Simulation summary

| compound | symmetry | system | functional | interatomic distance d_O–C from the defect O, averaged over 2 adjacent C atoms [Å] |
|---|---|---|---|---|
| C | Fd-3m | O on C's site, charge -1, Cs but nearly C2v symmetry | PBEsol at r²SCAN's lattice | 1.411 |